Calculations on L12 NbRu3 (space group Pm-3m) with r2SCAN yield an average QTAIM atomic volume of Nb of 11.9 Å³ and an average QTAIM atomic volume of Ru of 15.4 Å³.
With r2SCAN, we obtain for Ti₆AlSb₂ (space group P6̄2m) a number of electrons in occupied 3d states per Ti atom of 3.0, a centroid of the occupied Ti 3d PDOS (EF = 0) of -1.29 eV, a number of electrons in occupied 3p states per Al atom of 2.6, a centroid of the occupied Al 3p PDOS (EF = 0) of -2.08 eV, a number of electrons in occupied 5s states per Sb atom of 1.5 and a centroid of the occupied Sb 5s PDOS (EF = 0) of -10.33 eV.
Calculations on LaMnFeSi₂ (space group I4̄m2) with r2SCAN yield a number of electrons in occupied 3d states per Fe atom of 6.7, a centroid of the occupied Fe 3d PDOS (EF = 0) of -2.59 eV, a number of electrons in occupied 3p states per Si atom of 3.2 and a centroid of the occupied Si 3p PDOS (EF = 0) of -3.01 eV.
Calculations on C₁₁H₁₅FN₂O₅ (space group C2) with r2SCAN+rVV10 yield a calculated energy band gap of 3.39 eV.